formula & symmetry & functional & remark & maximum zone-center phonon frequency (no LO-TO splitting) [1/cm] \\
\hline
YGa2Sb & P4/mmm & SevenNet-l3i5 (machine-learned potential) & without LO-TO splitting & 122 \\
hexagonal Co$_{3}$TaB$_{2}$ & P6/mmm, #191 & HSE12s & without LO-TO splitting & 737 \\